First-principles data

Calculations on the recoil ejection of Ti from the surface of bare (110) surface of rutile TiO2 (27.24 eV Ti recoil perpendicular to and away from the surface, site 1.44 Å below the outermost atom, 5 Ti–O surface bonds, cell area 1.15 nm², 0 K, one run) with r2SCAN molecular dynamics yield a maximum restoring force on the Ti atom of 10.57 eV/Å, a height gained by the titanium atom at the force maximum of 1.79 Å, a polar ejection angle θ as the Ti clears the surface of 0 degrees, a kinetic energy of Ti parallel to the surface at the moment of escape of 0.00 eV, a kinetic energy of the substrate when Ti clears the surface of 3.14 eV and a max atomic displacement (slab atoms, at the time of Ti escape) of 1.36 Å.